- gaseous AlH3(NMe3), name: trihydrido(trimethylamine)aluminium: G0W0@ωB97X-D3(BJ)//ωB97X-D3(BJ) (remark: not checked against measurements) binding energy of occupied level 2 counted down from the HOMO, degenerate levels counted once 11.2 eV, binding energy of occupied level 3 counted down from the HOMO, degenerate levels counted once 13.5 eV, binding energy of occupied level 4 counted down from the HOMO, degenerate levels counted once 14.0 eV, binding energy of occupied level 5 counted down from the HOMO, degenerate levels counted once 14.3 eV, binding energy of occupied level 6 counted down from the HOMO, degenerate levels counted once 15.2 eV, binding energy of occupied level 7 counted down from the HOMO, degenerate levels counted once 17.1 eV
- bare (0001)-oriented β-Si3N4 surface, surface N atom (bonded to 2 Si, and to Si of the adsorbate; 0.2 Å below the adsorbate-free surface's top heavy atom) beside the adsorbed product of the step SiCl3* → SiCl2* + Cl* (earlier: Si2Cl6 dissociates at its bond to SiCl3; SiCl3 = trichlorosilyl), surface coverage 0.67 nm⁻²: r2SCAN on r2SCAN+rVV10 geometries (remark: the surface is metastable, as it has a lower form; the product may have lower forms) N Bader charge (ground state) -2.18 e, q_Bader(N) with the core hole (hole charge included) -1.67 e
- a Si dangling bond (backed by two O and one Si) near the interface of SiO2 on Si(001) (model 2), 0.9 Å into the amorphous SiO2 from interface 1, total charge 0, reaction: Si-F + H2O → Si-OH + HF: r2SCAN+rVV10 (remark: one path at one site in one model; the products have a lower arrangement; not checked against measurements) product-state energy referenced to the isolated neutral passivated defect and gaseous H2O -0.02 eV
- NiAl (CsCl prototype), Σ3 (111)[1-10] symmetric tilt grain boundary, Zn on Ni site, 0.57 nm² per solute atom: PBEsol (remark: not checked against measurements; the fracture surfaces are metastable) solute-induced change in the work of separation per solute atom in the Rice-Wang model, solute staying where cleavage leaves it (negative = embrittling) -0.86 eV